Task: estimate the r2SCAN+rVV10 result for isolated tantalum adatom on an unsupported 2H-WS2 monolayer (remark: the same atoms are lower as another defect; not checked against measurements).
Answer: formation energy when neutral (from bcc Ta) 5.72 eV